PBEsol + harmonic transition-state theory on rescaled r2SCAN geometries and vibrations gives B migration by the interstitial mechanism in Ni2Al3 (P-3m1) (at rest B takes a site of Ni and pushes that atom out, in the fastest direction, within the (001) plane, under 1 bar each of B2H6 and H2, as if the solution stayed dilute and no compound formed) (remark: not checked against measurements; the lowest interstitial has a host atom off its site, which may take a high barrier to reach; in the undisturbed crystal it would dissolve less, bind to vacancies more strongly and perhaps move faster; reaching this path from the most stable site may cost more; beyond the dilute limit, so only a formal value) a log10 of the permeability in atoms/(m s) (800 °C) of 17.6.
rev-vdW-DF2 gives solid Er(C11H24N3)(C5H5)2 (C11H24N3 has SMILES CC(C)[N-]C(=NC(C)(C)C)NC(C)C) (molecular crystal, space group Pbca, 8 formula units per primitive cell) (remark: this method missed its lab check on differences between like compounds; this functional's sublimation energies depend on the pseudopotentials) a static sublimation energy (no vibrations) of 139.1 kJ/mol, a sublimation enthalpy at 298 K (estimated as the static energy minus 2RT) of 134.1 kJ/mol, an energy to separate the crystal into unrelaxed molecules of 143.4 kJ/mol and an energy change of a free molecule on relaxing from its shape in the crystal of -4.4 kJ/mol.
DD-PBE0 on HSE06 geometries gives a pair made of a F-for-C substitution and a Sc-for-Si substitution in 4H-SiC (4H polytype, charge -1, spin 1/2, on the hexagonal site of Si and the quasi-cubic site of C, about Cs symmetry, nucleus: Si with 3 C at 1.87 to 1.94 Å, 2.84 Å from the atom with the most spin, mean of 2 alike) (remark: the isotropic part lacks core polarization) an isotropic ²⁹Si hyperfine coupling a of -235 MHz and an axial ²⁹Si hyperfine coupling b (A∥ = a + 2b) of -25.3 MHz.
binary-encounter-Bethe (BEB) theory on G0W0 levels//ωB97X-D3(BJ) gives gaseous Si(NMe2)2(OMe) (name: bis(dimethylamido)(methoxo)silicon) (remark: this method missed its lab check) a peak total electron-impact ionization cross section of 25.6 Å².
transition-state theory on r2SCAN+rVV10 predicts that one adsorbed Pb atom on the bare (100) surface of TaC (remark: this method missed its lab check on barriers) has a rate per path of hopping in the easiest direction (25 °C) of 7500 s⁻¹, a rate per path of hopping in the easiest direction (100 °C) of 310000 s⁻¹, a rate per path of hopping in the easiest direction (250 °C) of 2.1e+07 s⁻¹ and a rate per path of hopping in the easiest direction (400 °C) of 2.2e+08 s⁻¹.
r2SCAN+rVV10 gives the etch step *InBr + Br2(g) → *InBr-Br + Br (on 1 P), where Br is shared with In (Br2 splitting its Br-Br bond; once the site has reacted with 1 Br2) on clean (110) surface of InP (surface unit cell of 1.47 nm²) (remark: not checked against measurements) an adsorption energy before reaction (negative if bound) of -1.04 eV and a reaction energy (from the separated reactants to the product) of -1.92 eV.
PBEsol gives Sn randomly substituted for Si in TiSi2 (Fddd, no. 70) (11.9 defects per 100 lattice sites, i.e. 18% of the Si sublattice) a typical distance from Sn to the nearest Sn of 2.98 Å, a typical distance from Sn to the nearest Ti of 2.66 Å, a typical distance from Sn to the nearest Si of 2.68 Å, a typical distance from Ti to the nearest Ti of 3.16 Å, a typical distance from Ti to the nearest Si of 2.54 Å and a typical distance from Si to the nearest Si of 2.53 Å.
RPBE//rev-vdW-DF2 gives the reaction (CH3)2NNH2* → CH3N(CH2)NH2* + H* on Rh(111) precovered with 3.0 CH2CHCH2 per nm² (1.01 nm² cell) (remark: the barrier may be too high, as the path starts above the reactants' lowest state; the layer rearranges into a higher form than its reference, and a lower one may exist; any barrier to entering the layer is left out) an energy of the transition state relative to the gas-phase reactant of 2.12 eV.
PBEsol predicts that the band of the antisymmetric Mo-Cl stretch of Cl bonded to Co and Mo (one mode per cell) at the reacting site after the step MoOCl4 → MoOCl3* + Cl* on bare Co(0001) (0.8 nm² cell) (remark: such values missed their lab check in r2SCAN+rVV10; the product may have lower forms) has a harmonic wavenumber of 337 cm-1.
optB88-vdW//rev-vdW-DF2 gives HCHO* → CH2* + O* on ethylbenzene-precovered Ru(0001) (1.3 molecules/nm²) (1.59 nm² cell, PhEt: ethylbenzene) (remark: not checked against measurements) a reaction energy (each species adsorbed separately) of -1.05 eV.
transition-state theory on rev-vdW-DF2//r2SCAN+rVV10 predicts that the reaction NH2* → NH* + H* (decomposition of an adsorbed fragment; the group's H moves to a surface Si atom that is two bonds from its site, and its N atom bonds to a surface Si atom that is bonded to its site) at the two atoms of one dimer (Si-NH2 and Si-H) on otherwise unpassivated Si(001)-(2×1) (surface cell area 2.36 nm²) (remark: r2SCAN+rVV10 missed its lab check on barriers; a spin crossing wasn't calculated; its electronic state is in doubt) has a log10 of the rate constant of crossing the barrier in s⁻¹ (400 °C) of -0.9, a log10 of the rate constant of crossing the barrier in s⁻¹ (600 °C) of 2.2, a log10 of the rate constant of crossing the barrier in s⁻¹ (800 °C) of 4.2 and a log10 of the rate constant of crossing the barrier in s⁻¹ (1000 °C) of 5.6.
r2SCAN gives an In atom (bonded to 5 O; to 4 O without the defect; 2.65 Å from the defect) at interstitial H (charge +1; as a hydroxyl; nearest metals Zn at 2.4 Å, In at 2.7 Å, In at 2.8 Å, In at 3.0 Å and In at 3.5 Å) in In-Zn-O in the amorphous phase (In:Zn at. ratio 5:1) (remark: not checked against measurements; a learned potential made the glass; without the cell's charged background, about 0.2 eV higher per unit of positive charge; with the core hole its sign may differ) an initial-state In 1s binding-energy shift (relative to its element's mean in the defect-free film) of -0.24 eV and an initial-state In 1s binding-energy shift (relative to the same atom without the defect) of -0.57 eV.
r2SCAN+rVV10//rev-vdW-DF2 gives Si3H8 adsorbed on Ni-terminated δ-Ni2Si(100) (axes b < a < c) precovered with 5.7 CO per nm² (1.05 nm² cell) (remark: the same calculation in rev-vdW-DF2 missed its lab check on clean surfaces; the layer rearranges into a higher form than its reference, and a lower one may exist; it may split as it lands) an adsorption energy (negative if bound) of -1.68 eV.
r2SCAN+rVV10//rev-vdW-DF2 gives the reaction Ni(CH3N(CH3)CH2C(CH3)O)* → Ni* + CH3N(CH3)CH2C(CH3)O* on Ni/Si-terminated NiSi(010) (axes b < a < c) (remark: this method puts whole depositions too far uphill) a reaction energy (each species adsorbed separately) of -0.26 eV.
r2SCAN+rVV10 gives Mg/Si co-doped rocksalt Al0.67Sc0.33N with 4.17% Mg and 4.17% Si on the cation sites (0 GPa, Al28Sc16Si2Mg2N48 quasirandom supercell, single configuration) (remark: this method missed its lab check) an energy relative to the wurtzite phase of 111.9 meV per formula unit.
HSE06 predicts that a Ge-for-As substitution in InAl3As4 (P-43m, no. 215) (alloy with ordered site occupancies) (remark: a charge may not be stable; not checked against measurements) has a highest stable charge of 1 e.
r2SCAN gives interstitial H in the GeO2/Ge(110) interface region (0.9 Å into the amorphous GeO2 from interface 2, bonded to 1 O at charge +1, bonded to 1 O at charge -1, Fermi level at the VBM of Ge, against H2 molecules) (remark: one site in one model; includes a wider rearrangement of the stack; the H stays a proton, with its electrons on the stack's own atoms; not checked against measurements) a formation energy (charge -1) of 0.78 eV.
ωB97X-D3(BJ) predicts that the transition state of the gas-phase protolysis TaH3Cp2 + N2H4 → TaH2(NH2NH)Cp2 + H2 (singlet path) has a magnitude of the imaginary frequency of 284 cm-1 and a total Hirshfeld charge on the first reactant's atoms of -0.14 e.
rev-vdW-DF2 gives the elementary step CN* → C* + N* on CoSi2(110) (Co/Si-terminated) a C-N distance in the transition state (breaking bond) of 2.11 Å, a magnitude of the transition state's imaginary frequency (rigid slab) of 258 cm-1, a net Bader charge on the adsorbate in the transition state of -3.24 e and a zero-point correction to the forward barrier of -0.03 eV.
r2SCAN gives a V_O–Cl complex near the interface of Al2O3 with As-terminated In0.5Ga0.5As(001) (1.0 Å inside the amorphous Al2O3 layer from interface 1, the top As-terminated (001) In0.5Ga0.5As face) (remark: one site in one model; shallow levels aren't counted) a stable charge across the gap of In0.5Ga0.5As of 1 e.
r2SCAN+rVV10 predicts that the band of the O-C stretch of CH3 bonded to O (the lower in wavenumber of 2 such; one mode per cell) at the reacting site after the step Hf-O-H* + Ti(OMe)4 → Hf-O-Ti(OMe)3* + MeOH (earlier: HfCl4 binds at O-H and loses Cl as HCl, then H2O replaces the grafted group's Cl with OH, releasing HCl (three times)) on α-cristobalite SiO2(101) slab bearing 4.9 single silanols (≡Si-OH) per square nanometer of surface (1.6 nm² supercell) (remark: the product may have lower forms) has a mean length of the stretching bonds of 1.421 Å and a Cartesian force constant between the bond's two atoms (along the bond) of 20.2 eV/Å².
TASK on r2SCAN geometries gives iodine-doped SnO2 (space group P42/mnm) with 3.12% of the oxygen substituted (1.7×10²¹ dopant atoms/cm³) (neutral dopants in periodic images, cell of undoped host at r2SCAN, Cs, no SOC) (remark: the same calculation in HSE06 missed its lab check; the host is distorted throughout the cell; another form is close in energy, and other methods may prefer it) a calculated change in the band gap on doping (between the host-like band edges) of 0.187 eV.
rev-vdW-DF2 predicts that SiH3Cl* scission to SiH2Cl* + H* on Si-terminated PtSi (011) (axis convention b < a < c) precovered by 15.8 Si nm⁻² (1.58 nm² surface supercell) (remark: not checked against measurements; the surface itself rearranges; the layer rearranges into a lower form than its reference; an adsorbed state may be short-lived; the search may have missed a lower arrangement of the layer) has a reaction energy (each species adsorbed separately) of -1.21 eV.
PBEsol on HSE06 geometries predicts that a Ta-for-Hf substitution in HfO2 (Pca2_1, no. 29) (spin-1/2 center with charge -2 and roughly C1 symmetry) (remark: this charge is never the stable one; the electron may be partly the host's own) has a net spin on all the Hf atoms of 0.18 electrons, a net spin on all the O atoms of 0.28 electrons and a net spin on all the Ta atoms of 0.53 electrons.
optB88-vdW on rev-vdW-DF2 geometries gives an ordered monolayer of the carboxylic acid C7H6O2 (R-COOH → RCOO* + H*, R = phenyl, H* on a surface anion) on bare (10-10) surface of AlN (2.59 molecules/nm², 2 per cell) (remark: this kind of calculation missed its lab check; such changes were mostly too negative) a change in work function on coating (the step in the vacuum level, with no band bending) of -1.63 eV.
r2SCAN+rVV10 predicts that BaZrO3 perovskite (1 Mg_Zr + 1 O vacancy per 8 f.u.) (lowest-energy configuration found, relaxed to zero stress, space group P4mm) (remark: not checked against measurements; its symmetry isn't settled) has an effective coordination number of Zr of 5.8, a largest displacement of Zr from its ideal site of 0.19 Å, a mean bond length of Mg of 2.060 Å, a shortest bond of Mg of 1.969 Å, an effective coordination number of Mg of 4.9 and a largest displacement of Mg from its ideal site of 0.13 Å.
LDA on r2SCAN+rVV10 geometries predicts that a free-standing (01-11) film of 6 cation layers cut from hexagonal (P-3m1) La2O3 (1 × (O → 2 Cl) on every face per 55 Å² cell, 2×1 surface cell, indices w.r.t. the 3.9 × 3.9 × 6.1 Å cell) (remark: not checked against measurements) has a surface energy (mean of both faces, relative to the crystal and free HCl and H2O at 0 K) of -0.05 J/m², an energy relative to the bulk hexagonal (P-3m1) phase and free HCl and H2O at 0 K of -13.3 meV per cation, an energy change from the bare film (per O replaced by 2 Cl, taking up HCl and giving off H2O, negative if favorable) of -3.081 eV and a magnitude of the difference between its faces' vacuum levels of 0.00 eV.
RPBE//rev-vdW-DF2 gives the reaction Mo((CH3)3CN)2(N(CH3)2)2* → Mo((CH3)3CN)2(CH3NCH2)(N(CH3)2)* + H* on Mo(321) precovered with 5.4 CH3 per nm² (1.67 nm² surface supercell) (remark: the barrier may be far too high, as the path may not begin at the reactant's lowest pose; the layer rearranges into a higher form than its reference, and a lower one may exist; the search may have missed a lower arrangement of the layer; the clean surface's value is doubtful) an energy of the transition state less that on the clean surface, both relative to the gas of 5.24 eV.
HSE06 gives a pair made of a Ta-for-Zr substitution and interstitial O in monoclinic ZrO2 (P2_1/c, no. 14) (charge 0, spin 1/2, about C1 symmetry, nucleus: Zr with 8 O at 2.08 to 2.36 Å, 2.11 Å from the atom with the most spin) (remark: this charge is never the stable one; the isotropic part is numerically unsure by about 3 MHz; the isotropic part lacks core polarization) an isotropic ⁹¹Zr hyperfine coupling a of 16.4 MHz.
LAK on r2SCAN geometries gives an O atom (bonded to 3 In and 1 Zn; 3.28 Å from the defect) at interstitial H (charge -1; as H on metal; nearest metals In at 1.8 Å, In at 1.9 Å, Zn at 2.9 Å, In at 3.0 Å and In at 3.2 Å) in In-Zn-O in the amorphous phase (In:Zn at. ratio 2:1) (remark: such values missed their lab check; a learned potential made the glass; usually not the lowest form at this charge) a quadrupole coupling C_Q of ¹⁷O of 2.41 MHz.
TASK gives interstitial Si near the interface of HfO2/SiO2 on Si(001) (2.6 Å into the amorphous SiO2 from interface 1, the upper (001) face of Si against SiO2, bonded to 2 O at charge +2, bonded to 1 O + 2 Si at charge -2) (remark: one site in one model; includes a wider rearrangement of the stack; the defect moves or rebonds away from this site; the same calculation in HSE06 missed its lab check) an effective correlation energy U (charge 0) of 2.47 eV.
HSE06 gives Ru in an interstitial position in WO3 (P2_1/c, no. 14) (using elemental reference phases for the atomic chemical potentials) (remark: a lower state may be missing; a hybrid suits this metal reservoir poorly; not checked against measurements) a formation energy with Fermi level at valence band top (charge +1) of -0.61 eV.